Simulation summary

AgO4VZn (I-4) (+1.6% biaxial strain in the (100) plane) was studied in SevenNet-0 (machine-learned potential), where its strain energy equals 1.450 meV atom⁻¹ and its direction-averaged in-plane stress σip (positive for tension) equals 0.914 GPa.
Within r²SCAN, AuCu I (-0.8% uniaxial strain along [001]) (remark: doubtful: the k-mesh, or the interpolation on it, may be too coarse) is found to have a strain energy of 0.441 meV atom⁻¹ and a uniaxial stress (+ tensile, − compressive) of -0.656 GPa.
AgAlS2 (P3m1) (+0.5% biaxial strain in the (10-10) plane) was studied in r²SCAN+D3(BJ), where its strain energy equals 0.512 meV atom⁻¹ and its direction-averaged in-plane stress σip (positive for tension) equals 0.910 GPa.
Hg3ZnSTe3 (R3m) (+2.4% biaxial strain in the (11-20) plane) was studied in SevenNet-0 (machine-learned potential), where its strain energy equals 4.494 meV atom⁻¹ and its direction-averaged in-plane stress σip (positive for tension) equals 1.177 GPa.
AlAsGa2P2 (P3m1) (+2.4% biaxial strain in the (0001) plane) was studied in GFN1-xTB (tight binding), where its strain energy equals 10.71 meV atom⁻¹ and its direction-averaged in-plane stress σip (positive for tension) equals 3.126 GPa.
Within GGA-PBEsol, BaSrBi2S5 (Cm) (+1.2% shear strain between [100] and [010]) is found to have a strain energy of 0.305 meV atom⁻¹ and a τ of 0.285 GPa.
Within r²SCAN, Mg2O3Zn (I4/mmm) (+1.2% uniaxial strain along [110]) is found to have a strain energy of 0.876 meV atom⁻¹ and a uniaxial stress (+ tensile, − compressive) of 2.549 GPa.
ferroelectric orthorhombic HfO2 (+1% uniaxial strain along [100], other dimensions held) was studied in GGA-PBEsol, where its strain energy equals 1.315 meV atom⁻¹ and its uniaxial stress (+ tensile, − compressive) equals 3.756 GPa.
Within GGA-PBEsol, AsB5N3P (Imm2) (+4.5% biaxial strain in the (100) plane) is found to have a strain energy of 54.21 meV atom⁻¹ and a direction-averaged in-plane stress σip (positive for tension) of 19.57 GPa.
Within rev-vdW-DF2, CdI2-type HfS2 (+1.5% biaxial strain in the (0001) plane, other dimensions held) is found to have a strain energy of 4.875 meV atom⁻¹ and a direction-averaged in-plane stress σip (positive for tension) of 2.377 GPa.
Within MACE-MPA-0 (machine-learned potential), BeTe (F-43m) (+1.5% uniaxial strain along [001]) is found to have a strain energy of 1.070 meV atom⁻¹ and a uniaxial stress (+ tensile, − compressive) of 1.009 GPa.
CdPtW (P4/nmm) (+3% biaxial strain in the (001) plane) was studied in MACE-MPA-0 (machine-learned potential), where its strain energy equals 21.86 meV atom⁻¹ and its direction-averaged in-plane stress σip (positive for tension) equals 6.107 GPa.
Within HSE, CdIn2O6Zn2 (R3m) (-3% biaxial strain in the (11-20) plane) (remark: doubtful: two programs disagree under PBEsol) is found to have a strain energy of 13.50 meV atom⁻¹.
Al2Mg2S3Te2 (P-3m1) (-0.8% biaxial strain in the (0001) plane) was studied in r²SCAN+D3(BJ), where its strain energy equals 1.154 meV atom⁻¹ and its direction-averaged in-plane stress σip (positive for tension) equals -0.986 GPa.
AlCuSe2 (P42/m) (+1.5% biaxial strain in the (001) plane) was studied in r²SCAN, where its strain energy equals 0.897 meV atom⁻¹ and its direction-averaged in-plane stress σip (positive for tension) equals 0.338 GPa.
Within r²SCAN+rVV10, Pb3O4 (Pbam) (+3% uniaxial strain along [010]) is found to have a strain energy of 4.420 meV atom⁻¹ and a uniaxial stress (+ tensile, − compressive) of 2.761 GPa.